DFT results

compound & space group & theory & result \\
\hline
orthorhombic MnOs2O6 & No. 60 & r²SCAN+U & theoretical density 9.03 g/cm³; ΔE vs. competing phases 34 meV per atom \\
triclinic molybdenum pentoxide (Mo2O5) & No. 2 & r²SCAN+U & theoretical density 4.18 g/cm³ \\
rhombohedral SrFe4V2O12 & No. 148 & r²SCAN+U & theoretical density 4.54 g/cm³; ΔE vs. competing phases 100 meV per atom \\
monoclinic Ta12B2N5 & No. 8 & r²SCAN & theoretical density 15.29 g/cm³; ΔE vs. competing phases 54 meV per atom; cohesion energy 7.89 eV atom⁻¹; density of states at the Fermi level 0.30 per eV per atom \\